Zn segregated to the coincidence interface between Ru(0001) and N-terminated wurtzite AlN(000-1), Ru-site substitutional solute 1.0 Å off the interface plane, 1 solute per 0.76 nm², 4:3 surface-cell ratio, 30° in-plane rotation, AlN under 0.5% and 0.5% strain; DFT (r2SCAN) (remark: not checked against measurements; an idealized interface, with no sites tried inside the AlN); segregation energy from a substitutional site in bulk Ru (negative if bound): -0.58 eV